Computed values

When the gas-phase dissociative ionization e⁻ + VI3 → VI2 + I⁺ + 2 e⁻ is calculated with CCSD(T)//ωB97X-D3(BJ) (remark: not checked against measurements; some of this molecule's thresholds have a large triples correction; includes a large, rough spin-orbit shift), the Eth (thermochemical, 0 K) is 12.37 eV.
When the gas-phase dissociative ionization e⁻ + WEtCl5 → WCl5 + C2H5⁺ + 2 e⁻ is calculated with ωB97M-V//ωB97X-D3(BJ) (remark: not checked against measurements), the Eth (thermochemical, 0 K) is 8.78 eV.
We ran r2SCAN-D4//ωB97X-D3(BJ) on the gas-phase electron-impact dissociative ionization HfClBr + e⁻ → Cl⁺ + HfBr + 2e⁻ (remark: not checked against measurements) and found that its Eth (thermochemical, 0 K) is 18.46 eV.
When the CI⁻ + Cl dissociation channel of electron attachment to an isolated CClI molecule is calculated with CCSD(T)//ωB97X-D3(BJ) (remark: not checked against measurements), the Eth (thermochemical, 0 K) is 1.63 eV.
When the gas-phase dissociative ionization e⁻ + ZrCpF2 → ZrCpF + F⁺ + 2 e⁻ is calculated with PBE0-D3(BJ)//ωB97X-D3(BJ) (remark: not checked against measurements), the Eth (thermochemical, 0 K) is 23.95 eV.
We ran ωB97M-V//ωB97X-D3(BJ) on the gas-phase ion-pair formation e⁻ + La(iPr-fmd) → La⁺ + iPr-fmd⁻ + e⁻ (iPr-fmd: N,N'-diisopropylformamidinato) (remark: not checked against measurements; a ground state's spin is unsure; an atom's spin-orbit lowering may be too small) and found that its Eth (thermochemical, 0 K) is 8.03 eV.
We ran CCSD(T)//ωB97X-D3(BJ) on the gas-phase electron-impact dissociative ionization CF3CN + e⁻ → N⁺ + CF3C + 2e⁻ (parent molecule: trifluoroacetonitrile) and found that its Eth (thermochemical, 0 K) is 23.62 eV.
When the gas-phase dissociative electron attachment e⁻ + SnH2(OMe) → SnH2⁻ + OCH3 is calculated with ωB97M-V//ωB97X-D3(BJ) (remark: not checked against measurements), the Eth (thermochemical, 0 K) is 0.98 eV.